compound, symmetry, case, method, remark, result
ordered Mg0.5Zn0.5Se, P-4m2, "substitutional silver impurity at the magnesium site, an ordered alloy", DD-RSH-CAM, a lower state may be missing; a further charge may be stable; this method missed its lab check, minimum stable charge state -1 e
product complex of the gas-phase ligand exchange WOF4 + Al(N(CH3)2)3 → WO(N(CH3)2)F3 + Al(N(CH3)2)2F, -, singlet, ωB97X-D3(BJ), -, Al–F distance (bond formed in the reaction) 1.67 angstrom; Al-F Mayer bond order (bond formed by the reaction) 1.11